First-principles data

RPBE predicts that MgPd<sub>2</sub> [No. 62] has a DFT-RPBE adsorption energy E<sub>ads</sub> of H of -0.423 eV, a DFT-RPBE CO adsorption energy of -1.44 eV and a DFT-RPBE adsorption energy of atomic hydrogen minus that of CO of 1.02 eV.